PBEsol gives Ta substituting for Mo in A15 Mo3Si [Pm-3n] (1 in 24) a substitution energy E_sub of -0.2 eV.

PET-MAD-S 1.6 (machine-learned potential) gives Ga_Nb in cubic Nb₃Te [Pm3̄n] (1 out of 24) a substitution energy E_sub of 1.0 eV.

PBEsol predicts that As_Se (next to 4 La and 1 Se) in monoclinic LaSe₂ [C2/m] (1 out of 16) (remark: doubtful: the cells may differ in a second way, such as a distortion that only some of them made, so their differences needn't come from the stated change) has a substitution energy E_sub of 1.7 eV.

HSE06 gives S_N in tetragonal H₆AsNO₄ [I4̄2d] (1 out of 4) (remark: doubtful: it includes the strain energy of another functional's geometry) a substitution energy E_sub of 4.3 eV.

PET-MAD-S 1.6 (machine-learned potential) predicts that Br_S (site 5 of 5) in monoclinic Sn₄S₅SeTe₂ [Pm] (1 out of 10) (remark: doubtful: it includes the strain energy of another functional's geometry) has a substitution energy E_sub of -0.3 eV.

LDA predicts that Cl substituting for Se in Zn3SSeTe [Imm2] (1 in 5) (remark: doubtful: it includes the strain energy of another functional's geometry) has a substitution energy E_sub of 1.1 eV.

PBEsol predicts that Zr_Nb in a sheet of NbSn₃S₈ (1 out of 4) has a substitution energy E_sub of -1.6 eV.

r2SCAN+rVV10 predicts that Sb_Se in rhombohedral Ag₃NO₃Se [R3c] (1 out of 4) has a substitution energy E_sub of -0.8 eV.